Relaxed structures from a DFT study of the aqueous cleavage of the Si-N bond of Si(NHSiH3)3-NH2 (a cluster model of silicon nitride) by H2SO4; 3 further explicit waters, its parts already together

They can include metastable forms and fragments. Learned potentials proposed many of the starting structures.

An intermediate (22 H, 4 N, 7 O, 1 S and 4 Si atoms, singlet), relaxed in B3LYP-D4 in a continuum of water:
38
pbc="F F F"
Si -0.697 -0.533 3.263
N -0.091 0.134 1.799
Si 0.348 -0.768 0.34
N 0.867 -1.762 -1.352
Si 0.859 -0.903 -2.95
N 2.237 -0.194 0.43
Si 2.731 0.548 2.007
N -1.498 -1.274 -0.053
O -0.367 2.538 -2.137
S 0.188 2.142 -0.839
O -0.602 2.662 0.285
O 0.047 0.592 -0.819
O 1.611 2.45 -0.715
O -3.1 1.209 0.205
O -2.932 1.52 -2.578
O 0.672 -2.181 1.248
H 0.333 -1.217 4.085
H -1.246 0.59 4.072
H -1.802 -1.514 3.062
H -0.368 1.104 1.646
H 0.268 -2.595 -1.427
H 1.329 -1.909 -3.933
H -0.522 -0.509 -3.27
H 1.821 0.21 -2.892
H 2.87 -0.98 0.242
H 4.2 0.734 1.863
H 2.11 1.866 2.195
H 2.487 -0.405 3.1
H -2.111 -0.451 0.098
H -1.712 -1.607 -0.997
H 1.798 -2.173 -1.209
H 2.432 0.502 -0.304
H -3.487 2.211 -2.969
H -2.329 1.779 0.398
H -3.207 1.305 -0.768
H -2.036 1.921 -2.512
H -1.817 -2.007 0.586
H 0.712 -3.037 0.803
